Simulation summary

r²SCAN gives La2ScZnO (P4/mmm) an E_form of -1.36 eV atom⁻¹.
r²SCAN predicts that the Ni-Pd-Pt compound Ni₄PdPt (C2/m) has an E_form of -0.03 eV atom⁻¹.
r2SCAN+rVV10 predicts that Gd₄SnSe₃ (gadolinium tin selenide) (I4/mmm) has an E_form of -1.78 eV atom⁻¹.
r2SCAN+rVV10 predicts that Fr₂LiGdBr₆ (francium lithium gadolinium bromide) (Fm3̄m) has an E_form of -2.06 eV atom⁻¹.